DFT results

Crystal	Symmetry	System	Method	Remark	Result	experiment
orthorhombic Hf3Ni2Si3	Cmcm, orthorhombic	+1% (001) biaxial strain	DFT-LDA	-	electronic density of states near the Fermi level (within about 0.4 eV) 0.477 states/eV per atom	-
GeSi9C4	Cm	+1.5% biaxial strain in the (100) plane	r2SCAN meta-GGA	-	electronic density of states near the Fermi level (within about 0.4 eV) 0.067 states/eV per atom; total energy per atom referenced to zero strain 6.154 meV/atom; average in-plane stress (tensile positive) 4.637 GPa	-
monoclinic ordered Sn1.5Ge0.5C	Cm, monoclinic	-	r2SCAN+rVV10	-	electronic density of states near the Fermi level (within about 0.4 eV) 0.108 states/eV per atom	-
orthorhombic W2ReO9	Cmmm, orthorhombic	uniaxially strained by +1.5% along [100], zero transverse strain	DFT-LDA	doubtful	electronic density of states near the Fermi level (within about 0.4 eV) 0.142 states/eV per atom	-
Sb	Cmmm	-	DFT-LDA	-	electronic density of states near the Fermi level (within about 0.4 eV) 0.535 states/eV per atom	-
monoclinic AlB3P4	C2/m, monoclinic	-	r2SCAN meta-GGA	-	electronic density of states near the Fermi level (within about 0.4 eV) 0.064 states/eV per atom	-
cubic MnAu	Pm-3m, cubic	-	MS2	-	electronic density of states near the Fermi level (within about 0.4 eV) 0.460 states/eV per atom; largest local spin magnetic moment μ_spin 3.884 μ_B	MnAu (body-centred tetragonal, c/a < 1, P4/mmm): ordered moment = 4.2 μB (for Mn)
monoclinic ZrWSn2Se4S4	C2/m, monoclinic	+1.5% biaxial strain parallel to (100), zero out-of-plane strain	DFT-LDA	doubtful: the average over energy may be far from the value at the Fermi level itself, and can even change the other way	electronic density of states near the Fermi level (within about 0.4 eV) 0.438 states/eV per atom	-